Task: estimate the AM05 result for Nb<sub>2</sub>MoSi<sub>2</sub> (space group P4/mbm, #127).
Answer: ΔH<sub>f</sub> -0.65 eV atom⁻¹

Task: estimate the PBEsol result for Sc2Rh4Zn2B (space group I4/mmm).
Answer: ΔH<sub>f</sub> -0.72 eV atom⁻¹

Task: estimate the r2SCAN result for RhNi4 (space group I4/m).
Answer: ΔH<sub>f</sub> 0.00 eV atom⁻¹

Q: What does LDA give for Ru<sub>2</sub>B<sub>3</sub>C (space group Fmm2, #42)?
A: The ΔH<sub>f</sub> is 0.04 eV atom⁻¹.

Task: estimate the PET-MAD-S 1.6 (machine-learned potential) result for Ti<sub>6</sub>CuTe<sub>2</sub> (space group P-62m, #189).
Answer: ΔH<sub>f</sub> -0.42 eV atom⁻¹

Task: estimate the HSE06 result for Mg<sub>4</sub>CuSe<sub>5</sub> (space group Immm, #71) (remark: doubtful: it includes the strain energy of another functional's geometry).
Answer: ΔH<sub>f</sub> -1.08 eV atom⁻¹

Task: estimate the PBEsol result for orthorhombic BeSiN<sub>2</sub> (space group Pna2<sub>1</sub>, #33).
Answer: ΔH<sub>f</sub> -1.37 eV atom⁻¹

Task: estimate the SCAN+rVV10 result for SnGeBi2Se5 (space group Cm) (remark: doubtful: it includes the strain energy of another functional's geometry).
Answer: ΔH<sub>f</sub> -0.25 eV atom⁻¹

Q: What does SOGGA11 give for V<sub>3</sub>WRh<sub>8</sub> (space group C2/m, #12) (remark: doubtful: it includes the strain energy of another functional's geometry)?
A: The ΔH<sub>f</sub> is -0.30 eV atom⁻¹.

Q: What does r2SCAN give for Fe<sub>3</sub>Pt<sub>2</sub>Ni<sub>5</sub> (space group P4/mmm, #123)?
A: The ΔH<sub>f</sub> is -0.08 eV atom⁻¹.

Q: What does HSE06 give for W<sub>4</sub>AlSe<sub>8</sub> (space group F-43m, #216) (remark: doubtful: it includes the strain energy of another functional's geometry)?
A: The ΔH<sub>f</sub> is -0.54 eV atom⁻¹.

Task: estimate the LDA result for Ga<sub>3</sub>Al<sub>2</sub>P<sub>3</sub>Sb<sub>2</sub> (space group R3m, #160) (remark: doubtful: it includes the strain energy of another functional's geometry).
Answer: ΔH<sub>f</sub> -0.29 eV atom⁻¹

Q: What does r2SCAN give for BaSrGeS<sub>4</sub> (space group P2<sub>1</sub>/m, #11)?
A: The ΔH<sub>f</sub> is -1.71 eV atom⁻¹.

Q: What does MACE-MPA-0 (machine-learned potential) give for Pd10ZnAg (space group C2/m)?
A: The ΔH<sub>f</sub> is -0.12 eV atom⁻¹.

Q: What does r2SCAN give for Ir<sub>2</sub>P<sub>3</sub>N (space group P2<sub>1</sub>, #4)?
A: The ΔH<sub>f</sub> is -0.42 eV atom⁻¹.

Q: What does HSE06 give for ScAuGa (space group P-62m)?
A: The ΔH<sub>f</sub> is -0.81 eV atom⁻¹.

Q: What does HSE06 give for VPd<sub>5</sub>Cu<sub>4</sub> (space group P4/mmm, #123) (remark: doubtful: it includes the strain energy of another functional's geometry)?
A: The ΔH<sub>f</sub> is -0.28 eV atom⁻¹.

Q: What does HSE06 give for W8Mo (space group I4/mmm) (remark: doubtful: it includes the strain energy of another functional's geometry)?
A: The ΔH<sub>f</sub> is 0.00 eV atom⁻¹.

Q: What does PET-MAD-S 1.6 (machine-learned potential) give for TiNbRu<sub>3</sub>Al (space group Amm2, #38)?
A: The ΔH<sub>f</sub> is -0.72 eV atom⁻¹.

Q: What does PET-OMat-S+D3(BJ) (machine-learned potential) give for ZnHgIn<sub>8</sub>Sb<sub>8</sub>Se<sub>2</sub> (space group Cm, #8)?
A: The ΔH<sub>f</sub> is -0.08 eV atom⁻¹.

Task: estimate the r2SCAN result for CaSc<sub>2</sub>In<sub>3</sub> (space group P4/mmm, #123).
Answer: ΔH<sub>f</sub> -0.53 eV atom⁻¹

Task: estimate the r2SCAN result for MgPd<sub>2</sub>Sb (space group Fm-3m, #225).
Answer: ΔH<sub>f</sub> -0.59 eV atom⁻¹

Task: estimate the PBEsol result for Ta<sub>2</sub>W<sub>3</sub> (space group R-3m, #166).
Answer: ΔH<sub>f</sub> -0.12 eV atom⁻¹

Task: estimate the PBEsol+SOC result for BaSrAg<sub>6</sub>In (space group P3m1, #156) (remark: doubtful: it includes the strain energy of another functional's geometry).
Answer: ΔH<sub>f</sub> -0.18 eV atom⁻¹

Q: What does rVV10 give for Mn<sub>2</sub>Fe<sub>3</sub>Ge<sub>3</sub> (space group R-3m, #166) (remark: doubtful)?
A: The ΔH<sub>f</sub> is 0.02 eV atom⁻¹.

Q: What does HSE06 give for Cs<sub>3</sub>RbPd<sub>2</sub>H<sub>4</sub> (space group Amm2, #38)?
A: The ΔH<sub>f</sub> is -0.31 eV atom⁻¹.

Task: estimate the r2SCAN+SOC result for Zr<sub>3</sub>Pt<sub>2</sub>AuAl<sub>3</sub> (space group P-62m, #189).
Answer: ΔH<sub>f</sub> -0.99 eV atom⁻¹

Task: estimate the MACE-MPA-0 (machine-learned potential) result for Hf<sub>3</sub>CdHg<sub>2</sub>Ga<sub>6</sub> (space group C2/m, #12).
Answer: ΔH<sub>f</sub> -0.24 eV atom⁻¹

Task: estimate the HSE06 result for SrAgCu (space group I-4m2, #119) (remark: doubtful: it includes the strain energy of another functional's geometry).
Answer: ΔH<sub>f</sub> -0.13 eV atom⁻¹

Task: estimate the LDA result for NiHfAs<sub>2</sub> (space group P4/nmm, #129).
Answer: ΔH<sub>f</sub> -0.73 eV atom⁻¹

Q: What does rev-vdW-DF2 give for Ti<sub>3</sub>TaC<sub>3</sub> (space group Cmcm, #63) (remark: doubtful: it includes the strain energy of another functional's geometry)?
A: The ΔH<sub>f</sub> is -0.82 eV atom⁻¹.

Q: What does PET-OMat-S (machine-learned potential) give for Fe<sub>5</sub>Ni<sub>7</sub> (space group Cmmm, #65)?
A: The ΔH<sub>f</sub> is -0.02 eV atom⁻¹.